{"formula": "wurtzite CoO(0001) with 5.7 bridging OH per nm² (a model of native cobalt oxide)", "case": "reaction [C4H9O3P]* + Ru(tmm)(CO)3 → [C4H9O3P]Ru(tmm)(CO)2* + CO (Ru(tmm)(CO)3 = tricarbonyl(trimethylenemethane)ruthenium) at a full inhibitor layer of butylphosphonic acid (bound by BuPO3H2 → PC4H10O3* + H*; 2.8 per nm²), less one molecule per cell,, lateral cell area 1.40 nm², under 10 Pa of gas", "xc": "transition-state theory on r²SCAN+rVV10", "remark": "not checked against measurements; an unconfirmed saddle; with estimated vibrations", "log10 of the net rate per site in s⁻¹ at 150 °C, ignoring competing reactions": -13.8, "log10 of the net rate per site in s⁻¹ at 250 °C, ignoring competing reactions": -11.2, "log10 of the net rate per site in s⁻¹ at 350 °C, ignoring competing reactions": -9.5}
{"formula": "H/4H-SiC(0001) (one H on every first-layer Si)", "case": "reaction Si-H* + Ru(dmbd)(CO)3 → Si-Ru(CO)3(dmbd·H)* (Ru(dmbd)(CO)3 = tricarbonyl(2,3-dimethylbutadiene)ruthenium), lateral cell area 0.98 nm², under 10 Pa of gas", "xc": "transition-state theory on ωB97M-V//r²SCAN+rVV10", "remark": "r2SCAN+rVV10 missed its lab check on sticking probabilities; on the hexagonally stacked one of this polytype's two terraces; the product can fall back, so it assumes a further step that takes 1 s; with estimated vibrations", "log10 of the net rate per site in s⁻¹ at 150 °C, ignoring competing reactions": -26.2, "log10 of the net rate per site in s⁻¹ at 250 °C, ignoring competing reactions": -23.7, "log10 of the net rate per site in s⁻¹ at 350 °C, ignoring competing reactions": -22.0, "log10 of the net rate per site in s⁻¹ at 450 °C, ignoring competing reactions": -20.7}
{"formula": "disordered RuO2 layer on Ru(0001), with 3.8 OH per nm² (a model of ruthenium's native oxide)", "case": "reaction O-H* + Ru(tmm)(CO)3 → O-Ru(CO)3(tmm·H)* (Ru(tmm)(CO)3 = tricarbonyl(trimethylenemethane)ruthenium) at a full inhibitor layer of pyridine (bound by pyridine → pyridine*; 1.9 per nm²), less one molecule per cell,, 1.57 nm² cell, gas at 10 Pa", "xc": "transition-state theory on optB88-vdW//r²SCAN+rVV10", "remark": "not checked against measurements; from a constrained structure, not a true saddle; its electronic state is in doubt; one patch of a glass that a learned potential made; other bonds change too; the product can fall back, so it assumes a further step that takes 1 s; the true top may be higher; with estimated vibrations", "log10 of the net rate per site in s⁻¹ at 150 °C, ignoring competing reactions": 0.0, "log10 of the net rate per site in s⁻¹ at 250 °C, ignoring competing reactions": -2.4, "log10 of the net rate per site in s⁻¹ at 350 °C, ignoring competing reactions": -4.3}
{"formula": "OH-terminated a-WO3 (4.1 OH/nm²) as a model for tungsten native oxide", "case": "reaction O-H* + MoCl5 → O-MoCl4* + HCl at a full inhibitor layer of 3-hexyne (bound by hexyne + H* → C6H11*; 2.7 per nm²), less one molecule per cell,, lateral cell area 1.46 nm², under 10 Pa of gas", "xc": "transition-state theory on r²SCAN+rVV10", "remark": "not checked against measurements; from a constrained structure, not a true saddle; one patch of a glass that a learned potential made; the products lie above the transition state; with estimated vibrations", "log10 of the net rate per site in s⁻¹ at 250 °C, ignoring competing reactions": -1.6, "log10 of the net rate per site in s⁻¹ at 400 °C, ignoring competing reactions": -1.1, "log10 of the net rate per site in s⁻¹ at 550 °C, ignoring competing reactions": -0.8}
{"formula": "amorphous HfO2 with 6.7 OH per nm²", "case": "reaction [C3H3N2]H* + Hf(NMe2)4 → [C3H3N2]Hf(NMe2)3* + HNMe2 (Hf(NMe2)4 = tetrakis(dimethylamido)hafnium) at a full inhibitor layer of imidazole (bound by imidazole + OH* → C3H3N2* + H2O; 3.3 per nm²), less one molecule per cell,, 1.19 nm² cell, gas at 10 Pa", "xc": "transition-state theory on rev-vdW-DF2//r²SCAN+rVV10", "remark": "not checked against measurements; an unconfirmed saddle; one patch of a glass that a learned potential made; other bonds change too; with estimated vibrations", "log10 of the net rate per site in s⁻¹ at 150 °C, ignoring competing reactions": 4.1, "log10 of the net rate per site in s⁻¹ at 250 °C, ignoring competing reactions": 4.1, "log10 of the net rate per site in s⁻¹ at 350 °C, ignoring competing reactions": 3.8}
{"formula": "H-capped silicon (100)-(2×1) surface, one H on each atom of the dimers", "case": "reaction Ru(acac)2(CO)2 → Ru(acac)(CO)2* + acac* (opening one of the surface's Si-Si bonds; Ru(acac)2(CO)2 = bis(acetylacetonato)dicarbonylruthenium), lateral cell area 2.36 nm², under 10 Pa of gas", "xc": "transition-state theory on rev-vdW-DF2//r²SCAN+rVV10", "remark": "this method missed its lab check on sticking probabilities; a higher saddle may lie on the way; a lower path may exist; other bonds change too; the product can fall back, so it assumes a further step that takes 1 s; the saddle may be that of another motion; with estimated vibrations", "log10 of the net rate per site in s⁻¹ at 150 °C, ignoring competing reactions": -19.8, "log10 of the net rate per site in s⁻¹ at 250 °C, ignoring competing reactions": -18.9, "log10 of the net rate per site in s⁻¹ at 350 °C, ignoring competing reactions": -18.3, "log10 of the net rate per site in s⁻¹ at 450 °C, ignoring competing reactions": -17.8}
{"formula": "amorphous Al2O3 surface bearing 7.2 OH groups per nm²", "case": "reaction O-[C6H12BO2]* + MoCl5 → O-MoCl4* + [C6H12BO2]Cl at a full inhibitor layer of pinacolborane (bound by HBpin + H* → BC6H12O2* + H2; 2.7 per nm²), less one molecule per cell,, lateral cell area 1.11 nm², under 10 Pa of gas", "xc": "transition-state theory on optB88-vdW//r²SCAN+rVV10", "remark": "not checked against measurements; an unconfirmed saddle; one patch of a glass that a learned potential made; the slab has a lower form; with estimated vibrations", "log10 of the net rate per site in s⁻¹ at 250 °C, ignoring competing reactions": 2.1, "log10 of the net rate per site in s⁻¹ at 400 °C, ignoring competing reactions": 1.3, "log10 of the net rate per site in s⁻¹ at 550 °C, ignoring competing reactions": 0.9}
{"formula": "clean TiN(100) surface", "case": "reaction Ru(tmm)(CO)3 → Ru(tmm)(CO)2* + CO* (Ru(tmm)(CO)3 = tricarbonyl(trimethylenemethane)ruthenium) at a full inhibitor layer of p-toluidine (bound by toluidine → C7H8N* + ½ H2; 5.6 per nm²), lateral cell area 1.78 nm², under 10 Pa of gas", "xc": "transition-state theory on r²SCAN+rVV10", "remark": "not checked against measurements; a surface atom is drawn up, over an unknown barrier; from a constrained structure, not a true saddle; its electronic state is in doubt; the final products' energy is unknown; with estimated vibrations", "log10 of the net rate per site in s⁻¹ at 150 °C, ignoring competing reactions": -75.4, "log10 of the net rate per site in s⁻¹ at 250 °C, ignoring competing reactions": -61.5, "log10 of the net rate per site in s⁻¹ at 350 °C, ignoring competing reactions": -51.9}
{"formula": "(0001)-oriented hexagonal La2O3 with a hydroxyl-terminated surface carrying 10.0 OH sites per nm²", "case": "reaction Ru(tmm)(CO)3 → RuC7H6O3* (in which the surface's O-H bond parts; Ru(tmm)(CO)3 = tricarbonyl(trimethylenemethane)ruthenium) at a full inhibitor layer of butanethiol (bound by BuSH + OH* → C4H9S* + H2O; 5.8 per nm²), lateral cell area 1.20 nm², under 10 Pa of gas", "xc": "transition-state theory on ωB97M-V//r²SCAN+rVV10", "remark": "not checked against measurements; from a constrained structure, not a true saddle; the final products' energy is unknown; the slab has a lower form; the surface has many forms, and lower ones may exist; with estimated vibrations", "log10 of the net rate per site in s⁻¹ at 150 °C, ignoring competing reactions": -65.3, "log10 of the net rate per site in s⁻¹ at 250 °C, ignoring competing reactions": -53.1, "log10 of the net rate per site in s⁻¹ at 350 °C, ignoring competing reactions": -44.8}
{"formula": "clean Cu(111)", "case": "reaction Hf(NMe2)4 → Hf(NMe2)3* + NMe2* (Hf(NMe2)4 = tetrakis(dimethylamido)hafnium) at a full inhibitor layer of octylphosphonic acid (bound by OctPO3H2 → PC8H18O3* + ½ H2; 5.4 per nm²), lateral cell area 1.48 nm², under 10 Pa of gas", "xc": "transition-state theory on rev-vdW-DF2//r²SCAN+rVV10", "remark": "not checked against measurements; a surface atom is drawn up, over an unknown barrier; from a constrained structure, not a true saddle; its electronic state is in doubt; the final products' energy is unknown; the inhibitors move aside, over an unknown barrier; with estimated vibrations", "log10 of the net rate per site in s⁻¹ at 150 °C, ignoring competing reactions": -53.1, "log10 of the net rate per site in s⁻¹ at 250 °C, ignoring competing reactions": -44.0, "log10 of the net rate per site in s⁻¹ at 350 °C, ignoring competing reactions": -37.8}
{"formula": "methylated amorphous SiO2 (a model of SiOCH), with 2.8 Si-CH3 and 1.4 OH per nm²", "case": "reaction CCTBA → Co2(CO)5(C6H10)* + CO (CCTBA = dicobalt hexacarbonyl tert-butylacetylene), 1.45 nm² cell, gas at 10 Pa", "xc": "transition-state theory on rev-vdW-DF2//r²SCAN+rVV10", "remark": "this method missed its lab check on sticking probabilities; from a constrained structure, not a true saddle; one patch of a glass that a learned potential made; the slab may have a lower form; with estimated vibrations", "log10 of the net rate per site in s⁻¹ at 150 °C, ignoring competing reactions": -14.6, "log10 of the net rate per site in s⁻¹ at 250 °C, ignoring competing reactions": -12.4, "log10 of the net rate per site in s⁻¹ at 350 °C, ignoring competing reactions": -11.0, "log10 of the net rate per site in s⁻¹ at 450 °C, ignoring competing reactions": -9.8}
{"formula": "bare W(110)", "case": "reaction C2H5S* + H2O → C2H6S + OH* at a full inhibitor layer of diethyl sulfide (bound by Et2S → C2H5S* + C2H5*; 2.7 per nm²), 1.48 nm² cell, gas at 10 Pa", "xc": "transition-state theory on optB88-vdW//r²SCAN+rVV10", "remark": "r2SCAN+rVV10 missed its lab check on layers' densities and losses; the loss may only thin the layer; the reference surface relaxed to a lower form", "log10 of the net rate per site in s⁻¹ at 150 °C, ignoring competing reactions": -12.5, "log10 of the net rate per site in s⁻¹ at 250 °C, ignoring competing reactions": -9.1, "log10 of the net rate per site in s⁻¹ at 350 °C, ignoring competing reactions": -6.8, "log10 of the net rate per site in s⁻¹ at 450 °C, ignoring competing reactions": -5.1}
{"formula": "amorphous Si2N2O slab bearing NH2 (1.7 nm⁻²), OH (3.4 nm⁻²) and NH (3.4 nm⁻²)", "case": "reaction O-H* + Ru(dmbd)(CO)3 → O-Ru(CO)3(dmbd·H)* (Ru(dmbd)(CO)3 = tricarbonyl(2,3-dimethylbutadiene)ruthenium), lateral cell area 1.18 nm², under 10 Pa of gas", "xc": "transition-state theory on r²SCAN+rVV10", "remark": "this method missed its lab check on sticking probabilities; its edge-sharing tetrahedra may be unusually reactive; one patch of a glass that a learned potential made; the product can fall back, so it assumes a further step that takes 1 s; the slab has a lower form; with estimated vibrations", "log10 of the net rate per site in s⁻¹ at 150 °C, ignoring competing reactions": -18.5, "log10 of the net rate per site in s⁻¹ at 250 °C, ignoring competing reactions": -15.3, "log10 of the net rate per site in s⁻¹ at 350 °C, ignoring competing reactions": -13.1, "log10 of the net rate per site in s⁻¹ at 450 °C, ignoring competing reactions": -12.4}
{"formula": "amorphous Si3N4 with 4.3 NH2 and 4.3 NH per nm², carrying the product of N-H* + MoCp2H2 → N-MoH2(C5H5)* + CpH", "case": "reaction MoH2(C5H5)* + H2 → MoH3(C5H5)* + H* (with that H on an atom that held the fragment), 1.16 nm² cell, gas at 10 Pa", "xc": "transition-state theory on HSE06-D3(BJ)//r²SCAN+rVV10", "remark": "not checked against measurements; includes a rearrangement of the surface; its edge-sharing tetrahedra may be unusually reactive; one patch of a glass that a learned potential made; the product can fall back, so it assumes a further step that takes 1 s; the slab has a lower form", "log10 of the net rate per site in s⁻¹ at 150 °C, ignoring competing reactions": -10.7, "log10 of the net rate per site in s⁻¹ at 250 °C, ignoring competing reactions": -10.7, "log10 of the net rate per site in s⁻¹ at 350 °C, ignoring competing reactions": -10.7, "log10 of the net rate per site in s⁻¹ at 450 °C, ignoring competing reactions": -10.7}
{"formula": "bare cubic TaN(100), distorted", "case": "reaction RuCpEt(CO)2 → RuC9H10O2* (in which its C bonds to the surface's N; RuCpEt(CO)2 = dicarbonyl(cyclopentadienyl)(ethyl)ruthenium), 1.54 nm² cell, gas at 10 Pa", "xc": "transition-state theory on optB88-vdW//r²SCAN+rVV10", "remark": "r2SCAN+rVV10 missed its lab check on sticking probabilities; a structure isn't fully relaxed; its electronic state is in doubt; the ideal slab's distortion is peculiar to this cell; the product can fall back, so it assumes a further step that takes 1 s; with estimated vibrations", "log10 of the net rate per site in s⁻¹ at 150 °C, ignoring competing reactions": -1.8, "log10 of the net rate per site in s⁻¹ at 250 °C, ignoring competing reactions": -1.4, "log10 of the net rate per site in s⁻¹ at 350 °C, ignoring competing reactions": -1.2, "log10 of the net rate per site in s⁻¹ at 450 °C, ignoring competing reactions": -1.0}
{"formula": "clean Ru(0001)", "case": "reaction HfCp2Me2 → C12H15Hf* + H* (by C-H scission; HfCp2Me2 = bis(cyclopentadienyl)dimethylhafnium) at a full inhibitor layer of (dimethylamino)trimethylsilane (bound by SiMe3(NMe2) → SiC5H14N* + ½ H2; 1.9 per nm²), lateral cell area 1.57 nm², under 10 Pa of gas", "xc": "transition-state theory on r²SCAN+rVV10", "remark": "not checked against measurements; assumes that the H is carried off; the inhibitors move aside, over an unknown barrier; with estimated vibrations", "log10 of the net rate per site in s⁻¹ at 150 °C, ignoring competing reactions": 0.4, "log10 of the net rate per site in s⁻¹ at 250 °C, ignoring competing reactions": -0.3, "log10 of the net rate per site in s⁻¹ at 350 °C, ignoring competing reactions": -0.8}
{"formula": "hydroxylated rutile SnO2(110) with terminal and bridging OH at 4.7 and 4.7 per nm² respectively", "case": "reaction O-H* + Hf(NMe2)4 → O-Hf(NMe2)3* + HNMe2 (Hf(NMe2)4 = tetrakis(dimethylamido)hafnium), lateral cell area 1.29 nm², under 10 Pa of gas", "xc": "transition-state theory on r²SCAN+rVV10", "remark": "this method missed its lab check on sticking probabilities; a lower, reacted state exists; an electron probably moves on adsorption; an upper limit; includes a surface proton's move; no saddle was found; sensitive to the slab's thickness", "log10 of the net rate per site in s⁻¹ at 150 °C, ignoring competing reactions": 4.1, "log10 of the net rate per site in s⁻¹ at 250 °C, ignoring competing reactions": 4.1, "log10 of the net rate per site in s⁻¹ at 350 °C, ignoring competing reactions": 4.0, "log10 of the net rate per site in s⁻¹ at 450 °C, ignoring competing reactions": 4.0}
{"formula": "hydroxylated monoclinic ZrO2(-111) facet bearing 4.5 bridging OH groups per square nanometer", "case": "reaction Si(nPr)(OMe)3 → Si(nPr)(OMe)2* + OMe* (with one of the surface's OH pulled off it and onto the Si; Si(nPr)(OMe)3 = trimethoxy(propyl)silane), lateral cell area 1.33 nm², under 10 Pa of gas", "xc": "transition-state theory on ωB97M-V//r²SCAN+rVV10", "remark": "r2SCAN+rVV10 missed its lab check on sticking probabilities; a higher saddle may lie on the way; includes a rearrangement of the surface; the product can fall back, so it assumes a further step that takes 1 s; with estimated vibrations", "log10 of the net rate per site in s⁻¹ at 150 °C, ignoring competing reactions": -4.4, "log10 of the net rate per site in s⁻¹ at 250 °C, ignoring competing reactions": -3.6, "log10 of the net rate per site in s⁻¹ at 350 °C, ignoring competing reactions": -4.3, "log10 of the net rate per site in s⁻¹ at 450 °C, ignoring competing reactions": -6.4}
{"formula": "clean Mo(110)", "case": "reaction Ru(cymene)(chd) → Ru(cymene)* + chd* (Ru(cymene)(chd) = (1,3-cyclohexadiene)(p-cymene)ruthenium), lateral cell area 1.12 nm², under 10 Pa of gas", "xc": "transition-state theory on optB88-vdW//r²SCAN+rVV10", "remark": "r2SCAN+rVV10 missed its lab check on sticking probabilities; a higher saddle may lie on the way; crowded by its periodic images; the adsorbed molecule has a nearly broken bond; the product can fall back, so it assumes a further step that takes 1 s; with estimated vibrations", "log10 of the net rate per site in s⁻¹ at 150 °C, ignoring competing reactions": -12.0, "log10 of the net rate per site in s⁻¹ at 250 °C, ignoring competing reactions": -7.3, "log10 of the net rate per site in s⁻¹ at 350 °C, ignoring competing reactions": -4.4, "log10 of the net rate per site in s⁻¹ at 450 °C, ignoring competing reactions": -3.6}
{"formula": "GaN(0001), with OH on three in four of the top Ga atoms and H2O on the rest", "case": "reaction O-H* + MoO2Cl2 → O-MoOCl2(OH)*, 1.05 nm² cell, gas at 10 Pa", "xc": "transition-state theory on rev-vdW-DF2//r²SCAN+rVV10", "remark": "this method missed its lab check on sticking probabilities; includes a rearrangement of the surface; other bonds change too; the polar slab has an unscreened field; the product can fall back, so it assumes a further step that takes 1 s; the slab has a lower form; with estimated vibrations", "log10 of the net rate per site in s⁻¹ at 150 °C, ignoring competing reactions": -7.1, "log10 of the net rate per site in s⁻¹ at 250 °C, ignoring competing reactions": -8.8, "log10 of the net rate per site in s⁻¹ at 350 °C, ignoring competing reactions": -10.0, "log10 of the net rate per site in s⁻¹ at 450 °C, ignoring competing reactions": -10.8}
{"formula": "a-MoO3 with 4.1 OH/nm² (Mo native oxide model)", "case": "reaction O-H* + Ru(EtCp)2 → O-Ru(EtCp)* + EtCpH (Ru(EtCp)2 = bis(ethylcyclopentadienyl)ruthenium) at a full inhibitor layer of (dimethylamino)trimethylsilane (bound by SiMe3(NMe2) + H* → SiC3H9* + C2H7N; 2.7 per nm²), less one molecule per cell,, lateral cell area 1.46 nm², under 10 Pa of gas", "xc": "transition-state theory on HSE06-D3(BJ)//r²SCAN+rVV10", "remark": "not checked against measurements; a lower path may exist; from a constrained structure, not a true saddle; one patch of a glass that a learned potential made; with estimated vibrations", "log10 of the net rate per site in s⁻¹ at 150 °C, ignoring competing reactions": -23.5, "log10 of the net rate per site in s⁻¹ at 250 °C, ignoring competing reactions": -19.2, "log10 of the net rate per site in s⁻¹ at 350 °C, ignoring competing reactions": -16.3}
{"formula": "OH-covered Cu2O(100) (5.6 bridging OH per nm²), a model for native Cu oxide", "case": "reaction HfCl4 → HfCl3* + Cl* at a full inhibitor layer of bis(dimethylamino)dimethylsilane (bound by SiMe2(NMe2)2 + H* → SiC4H12N* + C2H7N; 1.4 per nm²), less one molecule per cell,, lateral cell area 1.43 nm², under 10 Pa of gas", "xc": "transition-state theory on r²SCAN+rVV10", "remark": "not checked against measurements; from a constrained structure, not a true saddle; in the adsorbed product the ligand only bridges to the surface; no saddle was found; the product can fall back, so it assumes a further step that takes 1 s; with estimated vibrations", "log10 of the net rate per site in s⁻¹ at 150 °C, ignoring competing reactions": 0.1, "log10 of the net rate per site in s⁻¹ at 250 °C, ignoring competing reactions": 0.2, "log10 of the net rate per site in s⁻¹ at 350 °C, ignoring competing reactions": 0.3}